Calculated properties

With BEEF-vdW, we obtain for HfTa3CN3 (Pm-3m, #221) a volume per atom of 11.1 Å³/atom.
With rMGGAC, we obtain for KHBr2 (C2/c, #15) (in the KHI2 lattice) a calculated band gap of 5.73 eV.